DFT results

* Mg₃Zr₅C [P6₃/mcm], (101̄0) surface: r²SCAN surface energy σ 1.25 J m⁻²
* clausthalite (PbSe), Feᵢ center: the study of a defect (r2SCAN+rVV10, against HSE06's band edges) formation energy of the defect with the Fermi level at mid-gap, under growth conditions that favour it 1.52 eV, formation energy of the interstitial with the Fermi level at midgap, referenced to the pure element 1.52 eV
* Mo [Im3̄m], isolated Mg impurity: r²SCAN E_sol(Mg_Mo) 0.79 eV, enthalpy of solution of Mg substituting for Mo at the solubility limit 0.79 eV, volume change per Mg atom substituting for Mo 0.5 Å³
* sphalerite ZnSe, V_Se⁰ center: r²SCAN change in total cell magnetization due to one vacancy 0.00 μB
* NiCr₂S₄ [C2/m]: r²SCAN enthalpy of formation -0.90 eV/atom
* ordered Cd₀.₂₅Zn₀.₇₅Se [P4̄3m]: r2SCAN+rVV10 enthalpy of formation -0.79 eV/atom
* HfTiO4 [P-1]: an optimally tuned hybrid (PBE-based, with a spin-orbit correction) computed direct–fundamental bandgap difference (optimally tuned hybrid functional) 0.12 eV
* KLuMnWO6 [P21]: r2SCAN+U mean atomic volume 12.4 Å³ per atom